{"formula": "CoTi₂Ge₂", "sg": "P4/mbm", "xc": "DFT (PBEsol)", "density of states within about 0.2 eV of the Fermi level [states/eV per atom]": 0.572, "shear modulus (Hill average) [GPa]": 100.7, "Young's modulus (Hill average) [GPa]": 250.8, "elastic constant C11 [GPa]": 279.4, "elastic constant C12 [GPa]": 125.5, "elastic constant C13 [GPa]": 105.2}